Task: estimate the PBEsol on r2SCAN+rVV10 geometries result for a t-HfO2 (110) slab in vacuum (P42/nmc, 2 cation layers) (indices for (a, b, c) = (3.6, 3.6, 5.2) Å, 2 H2O(ads) per 26 Å² on each side) (remark: not checked against measurements).
Answer: energy relative to the bulk monoclinic (P21/c) phase and free H2O at 0 K -115.4 meV per cation and energy of the crystal that it was cut from relative to the bulk monoclinic (P21/c) phase 134.8 meV per cation

Q: What does PBEsol on r2SCAN+rVV10 geometries give for a free-standing (010) film of 6 cation layers cut from polar orthorhombic (Pca21) Hf0.5Zr0.5O2 (polar axis c, Hf and Zr in alternate planes, with 3 H2O taken up on each face per 27 Å² cell) (remark: not checked against measurements)?
A: The energy relative to the bulk monoclinic (P21/c) phase and free H2O at 0 K is -85.6 meV per cation and the energy of the crystal that it was cut from relative to the bulk monoclinic (P21/c) phase is 55.2 meV per cation.

Task: estimate the LDA on r2SCAN+rVV10 geometries result for a free-standing ZrO2 slab (parent phase: polar orthorhombic Pca21, orientation: (110), cation layers: 8) (c-axis polarization, 1 H2O added to each side of the slab, in-plane cell area 37 Å²) (remark: not checked against measurements).
Answer: energy relative to the bulk monoclinic (P21/c) phase and free H2O at 0 K 262.2 meV per cation and energy of the crystal that it was cut from relative to the bulk monoclinic (P21/c) phase 40.1 meV per cation